r²SCAN predicts that a Zn atom (bonded to 4 O; 4.00 Å from the defect) at interstitial H (charge +1; as a hydroxyl; nearest metals Zn at 2.4 Å, Zn at 2.4 Å, Zn at 2.5 Å, Ga at 2.6 Å and Zn at 2.6 Å) in amorphous In-Ga-Zn oxide (In:Ga:Zn = 1:3:6) (remark: not checked against measurements; a learned potential made the glass; without the cell's charged background, about 0.2 eV higher per unit of positive charge; with the core hole its sign may differ) has a Zn 1s binding energy shift in the initial-state approximation, relative to the Zn mean in the pristine film of 0.22 eV and an initial-state Zn 1s core-level binding energy shift relative to the same atom in the defect-free structure of 0.09 eV.
r²SCAN gives a Zn atom (bonded to 4 O; 3.23 Å from the defect) at an O vacancy (charge +2; the missing O was bonded to 2 Ga and 1 Zn; nearest metals Ga at 2.0 Å, Ga at 2.1 Å, Zn at 2.1 Å, Ga at 2.2 Å and Ga at 3.2 Å) in amorphous gallium zinc oxide with an atomic Ga:Zn ratio of 1:1 (remark: not checked against measurements; a learned potential made the glass; includes a lasting rearrangement of the glass; without the cell's charged background, about 0.2 eV higher per unit of positive charge; with the core hole its sign may differ) a Zn 1s binding energy shift in the initial-state approximation, relative to the Zn mean in the pristine film of -0.12 eV and an initial-state Zn 1s core-level binding energy shift relative to the same atom in the defect-free structure of -0.15 eV.
r²SCAN gives a Zn atom (bonded to 4 O; 3.32 Å from the defect) at interstitial H (charge +1; as a hydroxyl; nearest metals Zn at 2.4 Å, Ga at 2.5 Å, Ga at 2.8 Å, Ga at 2.8 Å and Ga at 2.9 Å) in amorphous gallium zinc oxide with an atomic Ga:Zn ratio of 2:1 (remark: not checked against measurements; a learned potential made the glass; includes a lasting rearrangement of the glass; without the cell's charged background, about 0.2 eV higher per unit of positive charge; with the core hole its sign may differ) a Zn 1s binding energy shift in the initial-state approximation, relative to the Zn mean in the pristine film of 0.39 eV and an initial-state Zn 1s core-level binding energy shift relative to the same atom in the defect-free structure of 0.00 eV.
r²SCAN gives a Zn atom (neighbours O at 1.98, 1.98 and 2.00 Å; H at 1.69 Å; nearest metal Zn at 2.92 Å; 1.69 Å from the defect) at an O vacancy holding two H (charge +2; as one H on metal and a hydroxyl; the missing O was bonded to 2 In and 2 Zn; nearest metals Zn at 1.9 Å, Zn at 1.9 Å, In at 2.6 Å, In at 2.9 Å and Zn at 3.3 Å) in amorphous indium zinc oxide with an atomic In:Zn ratio of 1:5 (remark: not checked against measurements; a learned potential made the glass; without the cell's charged background, about 0.2 eV higher per unit of positive charge; with the core hole its sign may differ) a Zn 1s binding energy shift in the initial-state approximation, relative to the Zn mean in the pristine film of 0.40 eV and an initial-state Zn 1s core-level binding energy shift relative to the same atom in the defect-free structure of 0.57 eV.
r²SCAN predicts that a Zn atom (bonded to 4 O; 3.51 Å from the defect) at an O vacancy (charge 0; the missing O was bonded to 2 In and 2 Zn; nearest metals Zn at 1.6 Å, In at 1.9 Å, In at 2.4 Å, Zn at 2.6 Å and Ga at 3.3 Å) in amorphous oxide with a metal composition of In:Ga:Zn = 1:1:2 (remark: not checked against measurements; a learned potential made the glass; with the core hole its sign may differ) has a Zn 1s binding energy shift in the initial-state approximation, relative to the Zn mean in the pristine film of -0.54 eV and an initial-state Zn 1s core-level binding energy shift relative to the same atom in the defect-free structure of 0.01 eV.
r²SCAN predicts that a Zn atom (bonded to 4 O; 3.51 Å from the defect) at an O vacancy holding one H (charge -1; as H on metal; the missing O was bonded to 3 In; nearest metals In at 1.7 Å, In at 1.9 Å, In at 2.2 Å, In at 3.3 Å and In at 3.7 Å) in amorphous indium zinc oxide with an atomic In:Zn ratio of 2:1 (remark: not checked against measurements; a learned potential made the glass; it may ionize in a larger cell; metals trap two of the electrons, and in HSE06 such forms are almost never as stable as charge +1; without the cell's charged background, about 0.2 eV higher per unit of positive charge; with the core hole its sign may differ) has a Zn 1s binding energy shift in the initial-state approximation, relative to the Zn mean in the pristine film of 0.33 eV and an initial-state Zn 1s core-level binding energy shift relative to the same atom in the defect-free structure of 0.05 eV.
r²SCAN predicts that a Zn atom (bonded to 4 O; 3.54 Å from the defect) at an O vacancy holding one H (charge -1; as H on metal; the missing O was bonded to 1 In and 3 Zn; nearest metals Zn at 1.3 Å, In at 2.0 Å, Zn at 2.1 Å, Zn at 2.3 Å and Zn at 3.1 Å) in amorphous indium zinc oxide with an atomic In:Zn ratio of 1:3 (remark: not checked against measurements; a learned potential made the glass; it may ionize in a larger cell; metals trap two of the electrons, and in HSE06 such forms are almost never as stable as charge +1; without the cell's charged background, about 0.2 eV higher per unit of positive charge; with the core hole its sign may differ) has a Zn 1s binding energy shift in the initial-state approximation, relative to the Zn mean in the pristine film of -0.10 eV and an initial-state Zn 1s core-level binding energy shift relative to the same atom in the defect-free structure of 0.04 eV.
r²SCAN gives a Zn atom (with a share of the trapped electrons; neighbours O at 2.03, 2.10 and 2.16 Å; nearest metal Ga at 2.45 Å; 1.16 Å from the defect) at an O vacancy (charge 0; the missing O was bonded to 1 Ga and 3 Zn; nearest metals Zn at 1.2 Å, Ga at 1.4 Å, Zn at 3.0 Å, Zn at 3.2 Å and Ga at 3.2 Å) in amorphous In-Ga-Zn oxide (In:Ga:Zn = 1:3:2) (remark: not checked against measurements; a learned potential made the glass; includes a lasting rearrangement of the glass; with the core hole its sign may differ) a Zn 1s binding energy shift in the initial-state approximation, relative to the Zn mean in the pristine film of 0.93 eV and an initial-state Zn 1s core-level binding energy shift relative to the same atom in the defect-free structure of 0.27 eV.
r²SCAN predicts that a Zn atom (bonded to 4 O; 3.69 Å from the defect) at interstitial H (charge -1; as H on metal; nearest metals Zn at 1.7 Å, Zn at 1.8 Å, Zn at 2.8 Å, Zn at 3.1 Å and In at 3.5 Å) in amorphous indium zinc oxide with an atomic In:Zn ratio of 1:1 (remark: not checked against measurements; a learned potential made the glass; usually not the lowest form at this charge; without the cell's charged background, about 0.2 eV higher per unit of positive charge; with the core hole its sign may differ) has a Zn 1s binding energy shift in the initial-state approximation, relative to the Zn mean in the pristine film of 0.00 eV and an initial-state Zn 1s core-level binding energy shift relative to the same atom in the defect-free structure of 0.02 eV.
r²SCAN predicts that a Zn atom (bonded to 5 O; to 4 O without the defect; 3.48 Å from the defect) at interstitial H (charge -1; as a hydroxyl; nearest metals Zn at 2.3 Å, Zn at 2.7 Å, Zn at 2.7 Å, Ga at 2.8 Å and In at 2.8 Å) in amorphous oxide with a metal composition of In:Ga:Zn = 1:1:4 (remark: not checked against measurements; a learned potential made the glass; metals trap two of the electrons, and in HSE06 such forms are almost never as stable as charge +1; includes a lasting rearrangement of the glass; without the cell's charged background, about 0.2 eV higher per unit of positive charge; with the core hole its sign may differ) has a Zn 1s binding energy shift in the initial-state approximation, relative to the Zn mean in the pristine film of -0.12 eV and an initial-state Zn 1s core-level binding energy shift relative to the same atom in the defect-free structure of -0.06 eV.
r²SCAN predicts that a Zn atom (bonded to 4 O; 2.45 Å from the defect) at interstitial H (charge +1; as a hydroxyl; nearest metals Zn at 2.4 Å, Zn at 2.5 Å, Zn at 2.5 Å, In at 2.6 Å and In at 2.7 Å) in amorphous oxide with a metal composition of In:Ga:Zn = 5:1:3 (remark: not checked against measurements; a learned potential made the glass; the structure isn't a minimum in HSE06; includes a lasting rearrangement of the glass; without the cell's charged background, about 0.2 eV higher per unit of positive charge; with the core hole its sign may differ) has a Zn 1s binding energy shift in the initial-state approximation, relative to the Zn mean in the pristine film of 0.10 eV and an initial-state Zn 1s core-level binding energy shift relative to the same atom in the defect-free structure of 0.20 eV.
r²SCAN predicts that a Zn atom (bonded to 4 O; 3.06 Å from the defect) at interstitial H (charge -1; as H on metal; nearest metals Zn at 1.7 Å, Ga at 1.8 Å, Zn at 2.2 Å, Zn at 3.0 Å and Zn at 3.1 Å) in amorphous gallium zinc oxide with an atomic Ga:Zn ratio of 1:5 (remark: not checked against measurements; a learned potential made the glass; usually not the lowest form at this charge; without the cell's charged background, about 0.2 eV higher per unit of positive charge; with the core hole its sign may differ) has a Zn 1s binding energy shift in the initial-state approximation, relative to the Zn mean in the pristine film of -0.03 eV and an initial-state Zn 1s core-level binding energy shift relative to the same atom in the defect-free structure of -0.15 eV.
r²SCAN predicts that a Zn atom (bonded to 5 O; to 4 O without the defect; 3.74 Å from the defect) at interstitial H (charge -1; as a hydroxyl; nearest metals Ga at 2.3 Å, Zn at 2.4 Å, Zn at 2.6 Å, Zn at 2.7 Å and Zn at 3.0 Å) in amorphous gallium zinc oxide with an atomic Ga:Zn ratio of 1:2 (remark: not checked against measurements; a learned potential made the glass; metals trap two of the electrons, and in HSE06 such forms are almost never as stable as charge +1; includes a lasting rearrangement of the glass; without the cell's charged background, about 0.2 eV higher per unit of positive charge; with the core hole its sign may differ) has a Zn 1s binding energy shift in the initial-state approximation, relative to the Zn mean in the pristine film of -0.01 eV and an initial-state Zn 1s core-level binding energy shift relative to the same atom in the defect-free structure of -0.09 eV.
r²SCAN gives a Zn atom (bonded to 4 O; 3.75 Å from the defect) at interstitial H (charge +1; as a hydroxyl; nearest metals Zn at 2.3 Å, Zn at 2.5 Å, Zn at 2.5 Å, Zn at 2.6 Å and Ga at 2.8 Å) in amorphous oxide with a metal composition of In:Ga:Zn = 2:1:3 (remark: not checked against measurements; a learned potential made the glass; without the cell's charged background, about 0.2 eV higher per unit of positive charge; with the core hole its sign may differ) a Zn 1s binding energy shift in the initial-state approximation, relative to the Zn mean in the pristine film of -0.59 eV and an initial-state Zn 1s core-level binding energy shift relative to the same atom in the defect-free structure of 0.06 eV.
r²SCAN predicts that a Zn atom (bonded to 4 O; 3.58 Å from the defect) at an O vacancy holding one H (charge +1; as H on metal; the missing O was bonded to 2 In and 2 Zn; nearest metals Zn at 1.9 Å, In at 2.3 Å, Zn at 2.6 Å, In at 2.7 Å and Zn at 3.1 Å) in amorphous indium zinc oxide with an atomic In:Zn ratio of 1:2 (remark: not checked against measurements; a learned potential made the glass; without the cell's charged background, about 0.2 eV higher per unit of positive charge; with the core hole its sign may differ) has a Zn 1s binding energy shift in the initial-state approximation, relative to the Zn mean in the pristine film of 0.09 eV and an initial-state Zn 1s core-level binding energy shift relative to the same atom in the defect-free structure of 0.11 eV.
r²SCAN gives a Zn atom (bonded to 4 O; 3.48 Å from the defect) at interstitial H (charge +1; as a hydroxyl; nearest metals Ga at 2.5 Å, Ga at 2.5 Å, In at 2.8 Å, In at 2.8 Å and Ga at 3.2 Å) in amorphous InGaZnO4 (remark: not checked against measurements; a learned potential made the glass; includes a lasting rearrangement of the glass; without the cell's charged background, about 0.2 eV higher per unit of positive charge; with the core hole its sign may differ) a Zn 1s binding energy shift in the initial-state approximation, relative to the Zn mean in the pristine film of -0.30 eV and an initial-state Zn 1s core-level binding energy shift relative to the same atom in the defect-free structure of -0.20 eV.
r²SCAN predicts that a Zn atom (bonded to 5 O; 2.87 Å from the defect) at an O vacancy holding two H (charge 0; as two H on metals; the missing O was bonded to 3 In; nearest metals In at 2.0 Å, In at 2.3 Å, In at 2.5 Å, Zn at 2.9 Å and In at 3.4 Å) in amorphous indium zinc oxide with an atomic In:Zn ratio of 5:1 (remark: not checked against measurements; a learned potential made the glass; with the core hole its sign may differ) has a Zn 1s binding energy shift in the initial-state approximation, relative to the Zn mean in the pristine film of -0.02 eV and an initial-state Zn 1s core-level binding energy shift relative to the same atom in the defect-free structure of 0.02 eV.
r²SCAN gives a Zn atom (bonded to 5 O; 3.54 Å from the defect) at an O vacancy (charge +2; the missing O was bonded to 2 In, 1 Ga and 1 Zn; nearest metals Ga at 1.6 Å, Zn at 1.9 Å, In at 2.5 Å, In at 2.7 Å and In at 3.3 Å) in amorphous oxide with a metal composition of In:Ga:Zn = 2:1:2 (remark: not checked against measurements; a learned potential made the glass; includes a lasting rearrangement of the glass; without the cell's charged background, about 0.2 eV higher per unit of positive charge; with the core hole its sign may differ) a Zn 1s binding energy shift in the initial-state approximation, relative to the Zn mean in the pristine film of -0.33 eV and an initial-state Zn 1s core-level binding energy shift relative to the same atom in the defect-free structure of 0.16 eV.
r²SCAN predicts that a Zn atom (bonded to 4 O; 3.79 Å from the defect) at an O vacancy (charge +2; the missing O was bonded to 2 Ga and 1 Zn; nearest metals Ga at 1.6 Å, Ga at 2.4 Å, Zn at 2.8 Å, Ga at 3.4 Å and Ga at 3.6 Å) in amorphous gallium zinc oxide with an atomic Ga:Zn ratio of 5:1 (remark: not checked against measurements; a learned potential made the glass; without the cell's charged background, about 0.2 eV higher per unit of positive charge; with the core hole its sign may differ) has a Zn 1s binding energy shift in the initial-state approximation, relative to the Zn mean in the pristine film of -0.18 eV and an initial-state Zn 1s core-level binding energy shift relative to the same atom in the defect-free structure of 0.29 eV.
r²SCAN predicts that a Zn atom (bonded to 4 O; 3.29 Å from the defect) at an O vacancy with one H 2.3 Å away (charge -1; as H on metal; the missing O was bonded to 1 In and 2 Ga; the metals nearest to the vacant site are Ga at 1.7 Å, In at 1.7 Å, Ga at 2.2 Å, Zn at 3.2 Å and In at 3.2 Å) in amorphous oxide with a metal composition of In:Ga:Zn = 2:1:1 (remark: not checked against measurements; a learned potential made the glass; it may ionize in a larger cell; metals trap two of the electrons, and in HSE06 such forms are almost never as stable as charge +1; without the cell's charged background, about 0.2 eV higher per unit of positive charge; with the core hole its sign may differ) has a Zn 1s binding energy shift in the initial-state approximation, relative to the Zn mean in the pristine film of -0.05 eV and an initial-state Zn 1s core-level binding energy shift relative to the same atom in the defect-free structure of 0.12 eV.
r²SCAN gives a Zn atom (bonded to 5 O; to 4 O without the defect; 2.99 Å from the defect) at an O vacancy (charge +2; the missing O was bonded to 2 In and 1 Ga; nearest metals Ga at 2.4 Å, In at 2.4 Å, In at 2.4 Å, Zn at 3.0 Å and In at 3.6 Å) in amorphous oxide with a metal composition of In:Ga:Zn = 1:2:1 (remark: not checked against measurements; a learned potential made the glass; without the cell's charged background, about 0.2 eV higher per unit of positive charge; with the core hole its sign may differ) a Zn 1s binding energy shift in the initial-state approximation, relative to the Zn mean in the pristine film of 0.02 eV and an initial-state Zn 1s core-level binding energy shift relative to the same atom in the defect-free structure of 0.09 eV.